compound & space group & theory & formation energy [eV/atom] \\
\hline
Hg4SSe2Te & R3m & HSE06 & -0.27 \\